Simulation summary

RuOsIr4Zn2Ga4Ge4 in Pnn2 / DFT (r2SCAN) / net magnetic moment μ: 0.0 Bohr magnetons per atom